First-principles data

crystal & symmetry & case & theory & remark & result \\
\hline
ZnO & P63mc & Al on Zn's site at the threading mixed (a+c) dislocation, Burgers vector 1/3⟨11-23⟩, line along [0001], glide plane (1-100), lowest core structure found, one defect per 10.4 Å of line & r2SCAN & this method missed its lab check in Si; the core shifts or is rebuilt, so it depends on the defects' spacing; may not be converged with the cell's size & dislocation binding energy for a Fermi level 0.11 eV above the valence band maximum, positive if attractive 0.42 eV; dislocation binding energy for a Fermi level 1.19 eV above the valence band maximum, positive if attractive 0.42 eV \\
GaN & P6$_{3}$mc & Na_i at a perfect screw dislocation on the basal plane, Burgers vector 1/3⟨11-20⟩, line along ⟨11-20⟩, core structure: shuffle set, in the middle of a six-membered ring, one defect per 12.7 Å of line & HSE06 on r2SCAN geometries & the same calculation in r2SCAN missed its lab check in Si; the core shifts or is rebuilt, so it depends on the defects' spacing & E$_{b}$ to the dislocation (q = +1, E$_{b}$ > 0 attractive) 0.63 eV \\
SiC & F-43m & S on C's site at the C core of the Lomer edge dislocation, Burgers vector 1/2⟨110⟩, line along ⟨110⟩, glide plane (001), core structure: 5/7 ring, one defect per 12.3 Å of line & dielectric-dependent r2SCAN hybrid on r2SCAN geometries & the same calculation in r2SCAN missed its lab check in Si; the crystal between the cell's cores is strongly sheared & E$_{b}$ to the dislocation (q = +2, E$_{b}$ > 0 attractive) 1.05 eV \\
InP & F-43m & N_P at the In core of the 30° Shockley partial dislocation, Burgers vector 1/6⟨112⟩, line along ⟨110⟩, glide plane (111), core structure: glide set, with its core atoms paired along the line, one defect per 16.7 Å of line & HSE06 on r2SCAN geometries & the same calculation in r2SCAN missed its lab check in Si & dislocation binding energy for a Fermi level 0.83 eV above the valence band maximum, positive if attractive 0.39 eV; dislocation binding energy for a Fermi level 1.33 eV above the valence band maximum, positive if attractive 0.38 eV \\
AlSb & F-43m & Cd_Al at the Sb core of the 90° Shockley partial dislocation, Burgers vector 1/6⟨112⟩, line along ⟨110⟩, glide plane (111), core structure: glide set, with the double-period reconstruction, one defect per 17.5 Å of line & r2SCAN & this method missed its lab check in Si; includes the potential of a charged line, which depends on the cell & dislocation binding energy for a Fermi level 0.31 eV above the valence band maximum, positive if attractive 0.63 eV; dislocation binding energy for a Fermi level 0.77 eV above the valence band maximum, positive if attractive 0.63 eV \\
Si & Fd-3m & interstitial Mn at the Lomer edge dislocation, Burgers vector 1/2⟨110⟩, line along ⟨110⟩, glide plane (001), core structure: 5/7 ring, one defect per 15.4 Å of line & HSE06 on r2SCAN geometries & the same calculation in r2SCAN missed its lab check; may be much too strong, as the cell's other dislocations add to the shear; the crystal between the cell's cores is strongly sheared & dislocation binding energy for a Fermi level 0.23 eV above the valence band maximum, positive if attractive 0.42 eV; dislocation binding energy for a Fermi level 0.93 eV above the valence band maximum, positive if attractive 1.00 eV \\
Ag & Fm-3m & Zr on Ag's site at the 1/2⟨110⟩ edge dislocation, Burgers vector 1/2⟨110⟩, line along ⟨112⟩, glide plane (111), one defect per 9.9 Å of line & r2SCAN on PBEsol geometries & this method missed its lab check & binding energy to the dislocation (positive = attractive) 0.10 eV \\
Nb & Im-3m & interstitial oxygen atom at the 1/2⟨111⟩ screw dislocation, Burgers vector 1/2⟨111⟩, line along ⟨111⟩, one defect per 8.5 Å of line & RPBE on PBEsol geometries & the same calculation in r2SCAN missed its lab check in other metals & binding energy to the dislocation (positive = attractive) 0.12 eV \\
GaAs & F-43m & Ti substituting for Ga at the Ga core of a 30° Shockley partial, Burgers vector 1/6⟨112⟩, line along ⟨110⟩, glide plane (111), core structure: glide set, with its core atoms paired along the line, one defect per 16.0 Å of line & HSE06 on r2SCAN geometries & the same calculation in r2SCAN missed its lab check in Si & dislocation binding energy for a Fermi level 0.42 eV above the valence band maximum, positive if attractive 0.41 eV; dislocation binding energy for a Fermi level 1.27 eV above the valence band maximum, positive if attractive 0.31 eV \\
AlAs & F-43m & Zn_Al at the As core of the 30° Shockley partial dislocation, Burgers vector 1/6⟨112⟩, line along ⟨110⟩, glide plane (111), core structure: glide set, with its core atoms paired along the line, one defect per 16.1 Å of line & HSE06 on r2SCAN geometries & the same calculation in r2SCAN missed its lab check in Si; includes the potential of a charged line, which depends on the cell & dislocation binding energy for a Fermi level 0.68 eV above the valence band maximum, positive if attractive 0.41 eV; dislocation binding energy for a Fermi level 1.34 eV above the valence band maximum, positive if attractive 0.41 eV \\
GaSb & F-43m & H_i at the Ga-terminated core of the 90° Shockley partial, Burgers vector 1/6⟨112⟩, line along ⟨110⟩, glide plane (111), core structure: glide set, with the double-period reconstruction, one defect per 17.3 Å of line & dielectric-dependent r2SCAN hybrid on r2SCAN geometries & the same calculation in r2SCAN missed its lab check in Si; includes the potential of a charged line, which depends on the cell; an electronic state is unsure & E$_{b}$ to the dislocation (q = +1, E$_{b}$ > 0 attractive) 1.32 eV \\
Ge & Fd-3m & interstitial Na at the 90° Shockley partial, Burgers vector 1/6⟨112⟩, line along ⟨110⟩, glide plane (111), core structure: glide set, with the double-period reconstruction, one defect per 16.1 Å of line & r2SCAN & this method missed its lab check in Si & dislocation binding energy for a Fermi level 0.02 eV above the valence band maximum, positive if attractive 1.04 eV; dislocation binding energy for a Fermi level 0.24 eV above the valence band maximum, positive if attractive 1.04 eV \\
Ta & Im-3m & V replacing Ta at a ⟨100⟩ dislocation of edge character, Burgers vector ⟨100⟩, line along ⟨011⟩, glide plane (011), one defect per 9.3 Å of line & r2SCAN on PBEsol geometries & this method missed its lab check & binding energy to the dislocation (positive = attractive) 0.95 eV \\
Pt & Fm-3m & S on Pt's site at the 1/2⟨110⟩ 60° dislocation, Burgers vector 1/2⟨110⟩, line along ⟨110⟩, glide plane (111), one defect per 8.3 Å of line & r2SCAN on PBEsol geometries & this method missed its lab check in other metals & binding energy to the dislocation (positive = attractive) 1.42 eV \\
Al & Fm-3m & Zn on Al's site at the 1/2⟨110⟩ 60° dislocation, Burgers vector 1/2⟨110⟩, line along ⟨110⟩, glide plane (111), one defect per 8.5 Å of line & r2SCAN on PBEsol geometries & this method missed its lab check & binding energy to the dislocation (positive = attractive) 0.08 eV \\
BAs & F-43m & Cd substituting for B at the B core of a 90° Shockley partial, Burgers vector 1/6⟨112⟩, line along ⟨110⟩, glide plane (111), core structure: glide set, with the double-period reconstruction, one defect per 13.5 Å of line & HSE06 on r2SCAN geometries & the same calculation in r2SCAN missed its lab check in Si & E$_{b}$ to the dislocation (E$_{b}$ > 0 attractive), E$_{F}$ at midgap, q$_{core}$ = 0, q$_{bulk}$ = -1 1.24 eV; E$_{b}$ to the dislocation (q = +1, E$_{b}$ > 0 attractive) 2.46 eV; E$_{b}$ to the dislocation (q = 0, E$_{b}$ > 0 attractive) 1.91 eV \\